1. bare Mo(110), C atom (bonded to 3 H and Al, and to Mo of the surface; one of 3 alike) of intact adsorbed AlMe3, coverage 0.89 per nm²: PBEsol ΔSCF on r2SCAN+rVV10 geometries (remark: its lab check passed, but had no case like this; at best metastable, as a reacted form is lower) C 1s core-level binding energy (CLBE, Fermi-level reference, aligned to one measured peak) 283.53 eV
2. antipolar Pbca Hf₀.₅Zr₀.₅O₂ (210) slab in vacuum (3 cation layers), bare slab with cations ordered in alternating Hf and Zr planes, Miller indices for a 10.0 × 5.2 × 5.1 Å cell: r2SCAN+rVV10 (remark: not checked against measurements) energy of the parent bulk crystal relative to the bulk monoclinic (P21/c) phase 22.0 meV per cation
3. F on O's site in amorphous In-Ga oxide (In:Ga = 1:2), at an O site originally bonded to Ga at 1.82 Å, In at 2.10 Å, In at 2.21 Å, Fermi level at the conduction band minimum, against ½F2 and ½O2: HSE06 (relaxed in HSE06) (remark: a learned potential made the glass; not checked against measurements; one site in one model; includes a lasting rearrangement of the glass) defect formation energy, q = -1 0.01 eV
4. sapphire (alumina), Mo replacing Al, q = +3, defect density 1×10²⁰ cm⁻³, without phonon-carrier scattering, orientational average: r2SCAN + T-matrix and Boltzmann transport (remark: this method missed its lab check on dopants that give free carriers; the defect's scattering is probably a little low; may not be converged in the phonon mesh) 300 K lattice thermal conductivity with phonon MFPs boundary-limited to 20 nm 9.95 W/mK, 300 K lattice thermal conductivity with phonon MFPs boundary-limited to 100 nm 14.8 W/mK, 300 K lattice thermal conductivity with phonon MFPs boundary-limited to 1000 nm 21.3 W/mK
5. SF₄/β-Si₃N₄(0001) with 6.0 NH₂ and 6.0 NH per nm², undissociated, 0.67 molecules/nm²: r2SCAN+rVV10 surface distortion energy 0.24 eV, adsorbate deformation energy 0.27 eV, interaction energy of the deformed adsorbate and surface -1.18 eV, E_c^nl contribution to E_ads -0.21 eV, zero-point energy change upon adsorption (ΔZPE) 0.01 eV, ω_max of the adsorbate (harmonic) 789 1/cm
6. an N dangling bond (backed by two Si) with added H near the interface of Si2N2O on Si(001), 0.4 Å into the amorphous Si2N2O from interface 1: DFT (r2SCAN) (remark: one site in one model; a lower structure may be missing; not checked against measurements) binding energy (positive if bound) relative to interstitial H 4.5 Å into the amorphous Si2N2O (Fermi level at the VBM of Si) -0.62 eV
7. the reaction CHNH2* → CHNH* + H* on β-Mo2N(001): non-spin-polarized r2SCAN+rVV10//rev-vdW-DF2 in VASP (remark: the same calculation in rev-vdW-DF2 missed its lab check; these minima needn't be the lowest) ΔE‡_fwd relative to the local minimum adjoining the TS on the reactant side 0.799 eV, E_TS − E(local minimum just after the TS) 1.337 eV
8. YAl₃N₄ (Cm), La replacing Al, atomically ordered alloy, substitution at the 2a Wyckoff site, 4 neighbouring N atoms, average site–N distance 1.96 Å: r2SCAN with HSE06 band edges single stable charge state of the dopant 0.00 e
9. a Si dangling bond (backed by two Ge and one Si) with added Cl near the interface of HfO2/SiO2 on Si0.75Ge0.25(001) strained to Si, 0.6 Å into the Si0.75Ge0.25 from interface 4, the lower (001) face of Si0.75Ge0.25 against SiO2: DFT (r2SCAN) (remark: one site in one model; shallow levels aren't counted; a lower structure may be missing) charge state stable throughout the band gap of Si₀.₇₅Ge₀.₂₅ 0.00 e
10. h-BN-like GaN with 8.33% Gd substitution on the cation sublattice, layers constrained to be planar, on a wurtzite-phase (0001) template at -1% epitaxial strain, single quasirandom Ga₄₄Gd₄N₄₈ supercell: r2SCAN+rVV10 (remark: not checked against measurements) cell length a 3.203 Å, unit-cell edge c 5.338 Å
11. isolated neutral Sc–Sr atom pair, lowest-lying state found, measured from the free-atom dissociation limit: scalar-relativistic ωB97M-V (remark: not checked against measurements) energy relative to the separated atoms at R = 0.25 Å 8540.7 eV, energy relative to the separated atoms at R = 0.3 Å 5616.7 eV, energy relative to the separated atoms at R = 0.35 Å 3916.4 eV, energy relative to the separated atoms at R = 0.4 Å 2703.7 eV, energy relative to the separated atoms at R = 0.45 Å 1914.4 eV, energy relative to the separated atoms at R = 0.5 Å 1402.1 eV
12. 6-atom Ir nanocluster on the (101) face of α-cristobalite SiO₂ carrying 2.4 Me3SiO groups/nm² and 2.4 OH groups/nm², lowest-energy isomer identified, without surface reaction: HSE06+D3(BJ)//r2SCAN+rVV10 (remark: the same calculation in r2SCAN+rVV10 missed its lab check; may include a change of the surface itself; an atom lies within the surface; rests on an intact structure that is metastable against reacting with the surface) per-atom dissociation energy of the supported cluster into isolated adatoms 2.19 eV, E_b = (E_slab + n E_atom − E_cluster/slab)/n 3.85 eV, splitting energy into 4-atom + 2-atom adsorbed clusters 4.15 eV
13. amorphous InGaZnO₄ with a low mass density of 5.24 g cm⁻³, O atom (bonded to 2 In and 2 Ga; to 2 In and 1 Ga without the defect; 3.18 Å from the defect) at interstitial H (charge -1; as a hydroxyl; nearest metals Ga at 2.4 Å, Zn at 2.8 Å, In at 2.9 Å, Ga at 3.0 Å and Ga at 3.2 Å): DFT (r2SCAN) (remark: not checked against measurements; a learned potential made the glass; it may ionize in a larger cell; metals trap two of the electrons, and in HSE06 such forms are almost never as stable as charge +1; includes a lasting rearrangement of the glass; without the cell's charged background, about 0.2 eV higher per unit of positive charge; with the core hole its sign may differ) O 1s binding energy shift in the initial-state approximation, relative to the O mean in the pristine film 0.03 eV, initial-state ΔBE(O 1s) vs. the same atom without the defect 0.11 eV
14. polar Pca2₁ phase of HfO₂ with 6.25 cat.% La and compensating vacancies on 1.56% of O sites, (111) growth plane, +1% biaxial strain, disorder represented by a single quasi-random Hf₃₀La₂O₆₃ supercell: DFT (LDA) (remark: not checked against measurements) direction-averaged clamped-strain static permittivity 23.1, out-of-plane static dielectric constant at fixed strain 22.5, orientationally averaged ε_∞ 5.13, low-frequency dielectric constant along [100], the long axis, at constant strain 20.5, static dielectric constant along b at fixed strain 24.8, ε_33^S (static, polar axis c) 24.1
15. otherwise H-passivated (110) surface of Si, band of the Ge-H stretch of GeH bonded to Si (one mode per cell) at the reacting site after the step GeH3* → GeH* + H2(g) (at two bonded surface atoms (Si-GeH3 and Si-H)), computational cell 1.3 nm² in area: r2SCAN+rVV10 (remark: the product may have lower forms) d_avg of the bonds involved in the stretching mode 1.578 Å, k_∥ (Cartesian, interatomic, along the bond) 13.2 eV/Å²
16. gas-phase protolysis Ni(CH2CHCH2)Cp + N2H4 → Ni(NH2NH)Cp + CH3CHCH2: transition-state theory with Eckart tunneling on ωB97M-V//ωB97X-D3(BJ) (remark: this method missed its lab check on rates) log₁₀ reaction probability per collision (100 °C, high-pressure limit) -15.3, log₁₀ reaction probability per collision (200 °C, high-pressure limit) -13.3, log₁₀ reaction probability per collision (300 °C, high-pressure limit) -11.9, log₁₀ reaction probability per collision (400 °C, high-pressure limit) -10.8